HSE run on TaCuAgLiTe4 (No. 16) finished: mixing energy relative to Ag2CuTaTe4 and Li2CuTaTe4 in the P-42m structure = -2.322 meV/atom